Computed values

formula, symmetry, functional, bulk modulus B0 [GPa]
LiSrFeF6, "P2_1/c, #14", r2SCAN+U, 57
PbFCl-type lanthanum oxychloride, -, DFT (r2SCAN), 76
ZnNiTiO4, "Imma, #74", r2SCAN+U, 182
Sr2In3Ge, "Cm, #8", DFT (r2SCAN), 41
CaAg6F12, "P1, #1", DFT (r2SCAN), 46
La2Au3Zn6, "P-62m, #189", DFT (r2SCAN), 78
L10 NiCu, -, DFT (r2SCAN), 193
La6Mg23Se, "Fm-3m, #225", DFT (r2SCAN), 41